crystal	space group	theory	m_e* [m_e]
C10H10N2NiS8	P2_1/c	r2SCAN+rVV10	3.70
AuBr4Na	P2_1/c	r2SCAN+rVV10	0.94
C11H11N3O	P-1	r2SCAN+rVV10	2.80
LaMoO5	P21/c	r²SCAN	3.20
FeO6RhTe	P4_2nm	r2SCAN+U	0.94
CaMg14O16Ti	Pmmm	r2SCAN+U	0.37
Br4Zr	C2/c	r2SCAN+rVV10	2.40
Ca3SbTe	Cmce	r2SCAN+rVV10	0.67
P2S6Ti	Fdd2	r²SCAN	4.30
K3S2Se2Ta	Fmm2	r2SCAN+rVV10	1.20
Bi2ClO4Y	P4/mmm	r²SCAN	0.29
Li3MnO6Te	C2	r2SCAN+U	14.00
AlGd3S7Zn	P6_3	r²SCAN	28.00
MoSe6W2	P3m1	r2SCAN+rVV10	0.73
Cl3InSn	R3c	r2SCAN+rVV10	0.91
F5KTe	Pbcm	r²SCAN	1.10
EuI4Yb	P2/m	r2SCAN+rVV10	0.62
CoO6PtSr3	C2/c	r2SCAN+U	4.10
O16Sr2Zr7	R-3	r²SCAN	3.60
Ba4CrO12Sn3	Im-3m	r2SCAN+U	10.00
Pb5(AsO4)3Cl	P63/m	r²SCAN	0.82
Br4Ca2Cl3Cs3	Immm	r2SCAN+rVV10	0.43
AsBi2S2	C2/m	r2SCAN+rVV10	0.23
NiRb2S4W	Fddd	r2SCAN+rVV10	1.80
La2CdCl8	C2/m	r2SCAN+rVV10	29.00
MgMnTe2	R3m	r2SCAN+rVV10	2.10
LiBrO4·H2O	C2/c	r²SCAN	0.90
As3O9Y	Cc	r²SCAN	0.65
C5H6OS2	P21/c	r2SCAN+rVV10	3.00
Fe2Cr(PO4)3	R-3c	r2SCAN+U	5.90
C14H13N3O6	P2_1	r2SCAN+rVV10	22.00
Cl3HgNa	Pnma	r2SCAN+rVV10	0.59